Simulation summary

| formula | system | method | remark | result |
|---|---|---|---|---|
| amorphous indium gallium zinc oxide with an atomic ratio of In:Ga:Zn = 1:1:2 | O vacancy holding one H (charge -1; with two electrons trapped on metals) | r²SCAN | not checked against measurements; a learned potential made the glass; without the cell's charged background, about 0.2 eV higher per unit of positive charge; with the core hole its sign may differ; most sites may ionize in a larger cell; most sites include a lasting rearrangement of the glass; most sites are probably less stable than at charge +1 | initial-state O 1s binding energy shift (averaged over O atoms within 4 Å of the defect, relative to the same atoms in the defect-free structure, mean of 13 sites) -0.02 eV; initial-state O 1s ⟨EB(with defect) − EB(without defect)⟩ over the same O atoms within 4 Å of the defect (minimum of 13 sites) -0.19 eV; initial-state O 1s ⟨EB(with defect) − EB(without defect)⟩ over the same O atoms within 4 Å of the defect (maximum of 13 sites) 0.18 eV |
| amorphous indium gallium zinc oxide with an atomic ratio of In:Ga:Zn = 4:1:1 | O atom (bonded to 2 In, 1 Ga and 1 Zn; 3.73 Å from the defect) at an O vacancy (charge 0; the missing O was bonded to 4 In; nearest metals In at 1.7 Å, In at 1.9 Å, In at 2.4 Å, In at 2.7 Å and In at 3.5 Å) | r²SCAN | not checked against measurements; a learned potential made the glass; with the core hole its sign may differ | initial-state chemical shift of the O 1s binding energy from its mean in the defect-free film 0.20 eV; O 1s binding energy shift in the initial-state approximation, relative to the same atom without the defect 0.07 eV |
| a-InGaZnO4 at a low density of 5.53 g/cm³ | O atom (bonded to 3 In; 3.87 Å from the defect) at an O vacancy (charge 0; the missing O was bonded to 2 Ga and 3 Zn; nearest metals Zn at 1.7 Å, Ga at 1.7 Å, Ga at 2.3 Å, Zn at 2.4 Å and Zn at 2.5 Å) | r²SCAN | not checked against measurements; a learned potential made the glass; with the core hole its sign may differ | initial-state chemical shift of the O 1s binding energy from its mean in the defect-free film -0.02 eV; O 1s binding energy shift in the initial-state approximation, relative to the same atom without the defect -0.04 eV |
| amorphous indium gallium zinc oxide with an atomic ratio of In:Ga:Zn = 3:1:2 | O atom (bonded to 1 In, 1 Ga and 1 Zn; 3.35 Å from the defect) at interstitial H (charge -1; as a hydroxyl; nearest metals Ga at 2.4 Å, In at 2.6 Å, In at 2.7 Å, Zn at 3.3 Å and In at 3.6 Å) | r²SCAN | not checked against measurements; a learned potential made the glass; it may ionize in a larger cell; metals trap two of the electrons, and in HSE06 such forms are almost never as stable as charge +1; without the cell's charged background, about 0.2 eV higher per unit of positive charge; with the core hole its sign may differ | initial-state chemical shift of the O 1s binding energy from its mean in the defect-free film -0.20 eV; O 1s binding energy shift in the initial-state approximation, relative to the same atom without the defect -0.02 eV |
| amorphous In-Zn oxide (In:Zn = 1:3) | O atom (neighbours Zn at 2.06 Å (which has 3 O), Zn at 2.08 Å (4 O), Zn at 2.09 Å (5 O), In at 2.14 Å (5 O); 2.6 Å from the defect) at an O vacancy holding one H (charge +1; as H on metal; the missing O was bonded to 1 In and 3 Zn; nearest metals Zn at 2.0 Å, Zn at 2.0 Å, In at 2.4 Å, Zn at 2.4 Å and Zn at 3.2 Å) | r²SCAN | not checked against measurements; a learned potential made the glass; without the cell's charged background, about 0.2 eV higher per unit of positive charge; with the core hole its sign may differ | initial-state chemical shift of the O 1s binding energy from its mean in the defect-free film -0.24 eV; O 1s binding energy shift in the initial-state approximation, relative to the same atom without the defect 0.29 eV |
| amorphous indium gallium zinc oxide with an atomic ratio of In:Ga:Zn = 4:2:3 | O atom (bonded to 2 In and 2 Ga; 2.92 Å from the defect) at interstitial H (charge -1; as a hydroxyl; nearest metals Ga at 2.3 Å, Zn at 2.5 Å, Zn at 2.5 Å, Zn at 2.5 Å and Ga at 2.6 Å) | r²SCAN | not checked against measurements; a learned potential made the glass; it may ionize in a larger cell; metals trap two of the electrons, and in HSE06 such forms are almost never as stable as charge +1; without the cell's charged background, about 0.2 eV higher per unit of positive charge; with the core hole its sign may differ | initial-state chemical shift of the O 1s binding energy from its mean in the defect-free film 0.64 eV; O 1s binding energy shift in the initial-state approximation, relative to the same atom without the defect 0.08 eV |
| amorphous indium gallium zinc oxide with an atomic ratio of In:Ga:Zn = 1:2:1 | O atom (bonded to 2 Ga and 1 Zn; 3.73 Å from the defect) at an O vacancy (charge +2; the missing O was bonded to 2 Ga and 1 Zn; nearest metals Zn at 2.2 Å, Ga at 2.3 Å, Ga at 2.6 Å, Zn at 3.3 Å and Zn at 3.5 Å) | r²SCAN | not checked against measurements; a learned potential made the glass; without the cell's charged background, about 0.2 eV higher per unit of positive charge; with the core hole its sign may differ | initial-state chemical shift of the O 1s binding energy from its mean in the defect-free film 0.17 eV; O 1s binding energy shift in the initial-state approximation, relative to the same atom without the defect -0.01 eV |
| amorphous In-Zn mixed oxide with a molar In-to-Zn ratio of 2:1 | O atom (bonded to 2 In and 2 Zn; 3.98 Å from the defect) at an O vacancy holding two H (charge +2; as one H on metal and a hydroxyl; the missing O was bonded to 2 In and 2 Zn; nearest metals In at 2.0 Å, Zn at 2.1 Å, In at 2.7 Å, Zn at 3.3 Å and Zn at 3.4 Å) | r²SCAN | not checked against measurements; a learned potential made the glass; without the cell's charged background, about 0.2 eV higher per unit of positive charge; with the core hole its sign may differ | initial-state chemical shift of the O 1s binding energy from its mean in the defect-free film 0.34 eV; O 1s binding energy shift in the initial-state approximation, relative to the same atom without the defect 0.10 eV |